First-principles data

When Tl2Te5 (C2/c) is calculated with rVV10, the ⟨d_NN⟩ (Tl site, 4-fold coordination) is 3.266 Å.